Simulation summary

Compound, Symmetry, Functional, Result
MoCr, "Pm-3m, cubic", r²SCAN, elastic stiffness C11 442 GPa; elastic stiffness C12 116 GPa; elastic stiffness C44 95.3 GPa
La8Co3Au2, "C2/m, monoclinic", r²SCAN, "resistivity × MFP, worst axis 36.2 ×10⁻¹⁶ Ω m²"